compound; system; method; remark; defect level (+2/+1) above E_V of a-La₂O₃ [eV]
vacant O site near the boundary between non-crystalline La₂O₃ and non-crystalline HfO₂; distance to interface 1 = 2.3 Å, in a-HfO₂, Hf coordination number 3; HISS; "one site in one model; not converged with the cell's size; a lower structure may be missing; the same calculation in HSE06 missed its lab check"; 3.75